Simulation summary

initially bare a-InGaZnO4 with 12.0 HCl adsorbed per nm², 1.16 nm² slab cell
functional: r2SCAN+rVV10
remark: a rebuilt layer, which a real surface needn't reach; from a provisional projection; one patch of a glass that a learned potential made
initial mean ICOHP of the O–Zn back bonds that survive modification, for surface O that ends up lifted and bonded to 2 added H: -3.00 eV
post-modification average ICOHP of the intact back-bonds to Zn from a raised surface O coordinated to 2 added H: -1.63 eV